First-principles data

Q: What does PET-OMat-S (machine-learned potential) give for a neutral arsenic antisite on the phosphorus site (AsP) in ordered AlP0.5As0.5 in Pmn21 (32-atom host supercell, chemical potentials taken from the elemental phases)?
A: The defect formation energy is 0.3 eV.

Q: What does DFT-PBEsol give for a neutral tellurium antisite on the sulfur site (TeS) in ordered CdS0.25Se0.25Te0.5 in R3m (32-atom host supercell, chemical potentials taken from the elemental phases)?
A: The defect formation energy is 0.4 eV.

Task: estimate the rev-vdW-DF2 result for a neutral missing molybdenum atom (VMo) in 2H-MoS2 in P63/mmc (in the sulfur-rich limit, using a cell of 24 atoms).
Answer: defect formation energy 3.6 eV

Task: estimate the PBE+D4 result for a neutral selenium antisite on the silicon site (SeSi) in orthorhombic SiSe2 in Ibam (in the silicon-rich limit, using a cell of 36 atoms) (remark: doubtful: it includes the strain energy of another functional's geometry).
Answer: defect formation energy 3.2 eV